We ran DFT-r2SCAN on Co5ZnGa4 (space group P4/mmm) and found that its maximum local moment m_max is 1.02 Bohr magnetons, its saturation magnetisation μ_0M_s is 0.00 T and its unsigned degree of spin polarisation at E_F is 0.00 %.
When NiVO4 (nickel vanadium oxide) (space group P-1) is calculated with r2SCAN+U, the maximum local moment m_max is 0.99 Bohr magnetons, the saturation magnetisation μ_0M_s is 0.00 T and the energy change from FM to the most stable non-FM ordering is -8 meV per magnetic atom.
We ran DFT-r2SCAN on UTaC2 (space group P63/mmc) and found that its maximum local moment m_max is 1.14 Bohr magnetons, its saturation magnetisation μ_0M_s is 0.00 T, its unsigned degree of spin polarisation at E_F is 0.00 % and its energy change from FM to the most stable non-FM ordering is -24 meV per magnetic atom.
When Ru2Nb3O10 (ruthenium niobium oxide) (space group P42/mnm) is calculated with r2SCANh, the maximum local moment m_max is 0.51 Bohr magnetons, the saturation magnetisation μ_0M_s is 0.07 T and the energy change from FM to the most stable non-FM ordering is 1 meV per magnetic atom.
When the Ni-Pt compound Ni3Pt7 (space group C2/m) is calculated with DFT-r2SCAN, the maximum local moment m_max is 1.06 Bohr magnetons, the saturation magnetisation μ_0M_s is 0.40 T, the unsigned degree of spin polarisation at E_F is 30 % and the energy change from FM to the most stable non-FM ordering is 27 meV per magnetic atom.
We ran DFT-r2SCAN on FeSi5(P2O7)6 (space group P-1) (remark: the magnetic order is undecided) and found that its maximum local moment m_max is 3.18 Bohr magnetons and its saturation magnetisation μ_0M_s is 0.07 T.
When NaCa2LaFe2O6(TeO3) (space group P21) is calculated with DFT-r2SCAN, the maximum local moment m_max is 3.71 Bohr magnetons, the saturation magnetisation μ_0M_s is 0.00 T and the energy change from FM to the most stable non-FM ordering is -277 meV per magnetic atom.
When the Ti-Pd-Sn compound Ti25Pd27Sn26 (space group R3) is calculated with DFT-r2SCAN (remark: the magnetic order is undecided), the maximum local moment m_max is 0.11 Bohr magnetons, the saturation magnetisation μ_0M_s is 0.01 T, the unsigned degree of spin polarisation at E_F is 1 % and the energy change from FM to the most stable non-FM ordering is 1 meV per magnetic atom.
We ran DFT-r2SCAN on the Ti-V-Ni-Pd compound Ti4V2NiPd (space group Pmmm) and found that its maximum local moment m_max is 1.08 Bohr magnetons, its saturation magnetisation μ_0M_s is 0.00 T, its unsigned degree of spin polarisation at E_F is 0.00 % and its energy change from FM to the most stable non-FM ordering is -27 meV per magnetic atom.
When the Mn-Pd-Zn compound MnPd2Zn (space group I4/mmm) is calculated with DFT-r2SCAN, the maximum local moment m_max is 4.10 Bohr magnetons, the saturation magnetisation μ_0M_s is 0.00 T, the unsigned degree of spin polarisation at E_F is 0.00 % and the energy change from FM to the most stable non-FM ordering is -66 meV per magnetic atom.
When K3LaIrO6 (space group R-3c) is calculated with DFT-r2SCAN, the maximum local moment m_max is 1.11 Bohr magnetons, the saturation magnetisation μ_0M_s is 0.00 T and the energy change from FM to the most stable non-FM ordering is -13.1 meV per magnetic atom.
When Co3Ge (space group Pm-3m) is calculated with DFT-r2SCAN, the maximum local moment m_max is 1.68 Bohr magnetons, the unsigned degree of spin polarisation at E_F is 48 % and the energy change from FM to the most stable non-FM ordering is 11 meV per magnetic atom.
We ran DFT-r2SCAN on W3CrTc8Si4 (tungsten chromium technetium silicide) (space group Pm-3m) and found that its maximum local moment m_max is 2.16 Bohr magnetons, its saturation magnetisation μ_0M_s is 0.00 T, its unsigned degree of spin polarisation at E_F is 0.00 % and its energy change from FM to the most stable non-FM ordering is -68 meV per magnetic atom.
We ran DFT-r2SCAN on Al2IrO6 (aluminum iridium oxide) (space group P42/mnm) and found that its maximum local moment m_max is 0.34 Bohr magnetons, its saturation magnetisation μ_0M_s is 0.00 T, its unsigned degree of spin polarisation at E_F is 0.00 % and its energy change from FM to the most stable non-FM ordering is -13 meV per magnetic atom.
When the Ni-Pd compound NiPd5 (space group Cmmm) is calculated with DFT-r2SCAN, the maximum local moment m_max is 1.26 Bohr magnetons, the saturation magnetisation μ_0M_s is 0.37 T and the unsigned degree of spin polarisation at E_F is 45 %.
When PbTcO3 (lead technetium oxide) (space group R-3c) is calculated with DFT-r2SCAN, the maximum local moment m_max is 1.53 Bohr magnetons, the saturation magnetisation μ_0M_s is 0.00 T and the energy change from FM to the most stable non-FM ordering is -316 meV per magnetic atom.
When CsCu6O8 (cesium copper oxide) (space group P42/nmc) is calculated with DFT-r2SCAN, the maximum local moment m_max is 0.43 Bohr magnetons, the saturation magnetisation μ_0M_s is 0.00 T and the energy change from FM to the most stable non-FM ordering is -23 meV per magnetic atom.
When the Ca-Sc-Mg compound Ca6Sc4Mg19 (space group F-43m) is calculated with DFT-r2SCAN (remark: the magnetic order is undecided), the maximum local moment m_max is 0.17 Bohr magnetons, the saturation magnetisation μ_0M_s is 0.02 T and the unsigned degree of spin polarisation at E_F is 0.00 %.
When ZrTcN3 (space group Cmcm) is calculated with DFT-r2SCAN, the maximum local moment m_max is 0.70 Bohr magnetons, the saturation magnetisation μ_0M_s is 0.00 T, the unsigned degree of spin polarisation at E_F is 0.00 % and the energy change from FM to the most stable non-FM ordering is -40 meV per magnetic atom.
When the Fe-Pt-Cu compound FePt2Cu (space group P4/mmm) is calculated with DFT-r2SCAN, the maximum local moment m_max is 3.50 Bohr magnetons, the saturation magnetisation μ_0M_s is 0.00 T, the unsigned degree of spin polarisation at E_F is 0.00 % and the energy change from FM to the most stable non-FM ordering is -141 meV per magnetic atom.
We ran DFT-r2SCAN on Ir5Al4Si (space group R-3m) (remark: the magnetic order is undecided) and found that its maximum local moment m_max is 0.29 Bohr magnetons, its saturation magnetisation μ_0M_s is 0.10 T, its unsigned degree of spin polarisation at E_F is 65 % and its energy change from FM to the most stable non-FM ordering is 4 meV per magnetic atom.
We ran DFT-r2SCAN on the Ti-Mn-Fe-Ni compound Ti4Mn3Fe3Ni2 (space group P-6m2) and found that its maximum local moment m_max is 3.03 Bohr magnetons, its saturation magnetisation μ_0M_s is 0.88 T and its unsigned degree of spin polarisation at E_F is 38 %.
When Sc6Co8Ni8Si7 (scandium cobalt nickel silicide) (space group Fm-3m) is calculated with DFT-r2SCAN (remark: the magnetic order is undecided), the maximum local moment m_max is 1.30 Bohr magnetons, the saturation magnetisation μ_0M_s is 0.02 T, the unsigned degree of spin polarisation at E_F is 3 % and the energy change from FM to the most stable non-FM ordering is -22.9 meV per magnetic atom.
When nickel dichromate (NiCr2O7) (space group P21) is calculated with r2SCAN+U, the maximum local moment m_max is 1.67 Bohr magnetons, the saturation magnetisation μ_0M_s is 0.00 T and the energy change from FM to the most stable non-FM ordering is -2 meV per magnetic atom.